First-principles data

formula	symmetry	case	functional	remark	substitution energy [eV]
2H-tantalum(IV) sulfide	-	substitutional O on the S site, substitution level 1/16	HSE06+D3(BJ)	doubtful: it includes the strain energy of another functional's geometry	-1.41
Zn8Cu	I4/mmm	substitutional Mg on the Zn site (next to 2 Cu and 10 Zn), substitution level 1/24	DFT (PBEsol)	-	-0.07
Co3Si7	Im-3m	substitutional Ge on the Si site (4-fold site), substitution level 1/28	vdW-DF-cx	doubtful: it includes the strain energy of another functional's geometry	0.33
GaInPAs	P2221	substitutional Se on the As site, substitution level 1/8	vdW-DF2	-	-0.17
Bi2SrO4	C2/m	substitutional Na on the Bi site (site 2 of 2), substitution level 1/8	MACE-MPA-0 (machine-learned potential)	doubtful: it includes the strain energy of another functional's geometry	1.81
HfTi2B4	Immm	V substituting for Ti, 1 in 10	DFT (r2SCAN)	-	0.21
NaGeSbO5	C2/c	substitutional S on the O site (site 2 of 3), substitution level 1/20	MACE-MPA-0 (machine-learned potential)	-	3.13
NbWMoS6	P3m1	Sb substituting for S (site 1 of 6), 1 in 24	mBEEF	doubtful: it includes the strain energy of another functional's geometry	1.98